r2SCAN+rVV10 gives MgNi2Cl6 (space group C2/m) a bulk modulus of 28 GPa.